With r²SCAN+D3(BJ), we obtain for NaLiIn2O4 [I-4] a mean electronic dielectric constant ε_∞ of 3.566, a static refractive index n(0) averaged over directions of 1.888 and a double refraction (n_e − n_o) of 0.065.